hybrid DFT (HSE06) gives Pd5Sn2 in Ibam (remark: doubtful: it includes the strain energy of another functional's geometry) an enthalpy of formation of -0.69 eV per atom.

optB88-vdW gives CuHg2AlSe4 in #31 (remark: doubtful: it includes the strain energy of another functional's geometry) an enthalpy of formation of -0.46 eV per atom.

hybrid DFT (HSE06) predicts that Ba4SrPbCa2Se6S2 in P1 has an enthalpy of formation of -2.03 eV per atom.

DFT (r2SCAN) gives RuCo2Ni2Al5 in #38 (remark: doubtful: it includes the strain energy of another functional's geometry) an enthalpy of formation of -0.66 eV per atom.